First-principles data

When a surface Si atom (bonded to H and 2 Si, and to C of the adsorbate; 0.1 Å above the adsorbate-free surface's top heavy atom; one of 2 alike) beside reacted 3-hexyne (inserted into a surface Si-Si bond) on Si(100)-(2×1) with the dangling bond of every dimer atom saturated by one H (coverage = 0.85/nm2) is calculated with r2SCAN ΔSCF on r2SCAN+rVV10 geometries (remark: other products may be lower), the silicon 2p3/2 ionisation energy referred to the adsorbate-free surface's vacuum level after calibration against a single measured line is 104.23 eV, the Si 2p3/2 BE shift from the substrate signal is 0.38 eV, the initial-state contribution to the Si 2p3/2 core-level shift relative to the substrate peak is -0.08 eV and the final-state contribution to the Si 2p3/2 core-level shift relative to the substrate peak is 0.46 eV.